Computed values

We ran HSE06 on r2SCAN geometries on an O atom (bonded to 1 In and 3 Zn; 3.48 Å from the defect) at an O vacancy holding one H (charge -1; as H on metal; the missing O was bonded to 1 Ga and 2 Zn; nearest metals Zn at 1.9 Å, Ga at 2.0 Å, Zn at 2.1 Å, Ga at 2.6 Å and Zn at 2.9 Å) in amorphous InGaZnO4 (a-InGaZnO4) (remark: such values missed their lab check; a learned potential made the glass; metals trap two of the electrons, and in HSE06 such forms are almost never as stable as charge +1; includes a lasting rearrangement of the glass; the sign means little, as η is near 1) and found that its nuclear quadrupole coupling constant C_Q of ¹⁷O is 3.43 MHz.